Computed values

## monoclinic hafnium oxide, Co in an interstitial position (Coᵢ), N↑ − N↓ equivalent to 1 μB at q = -2 and 0 μB at q = -3
DD-r2SCAN results
remark: one charge is never the lowest (negative U); may be a broken-symmetry spin state; such barriers missed their lab check, and real ones can be far lower
classical e⁻ capture barrier (CCD curve crossing, q_initial = -2): 0.02 eV
Marcus barrier for electron capture in charge state -2: 0.02 eV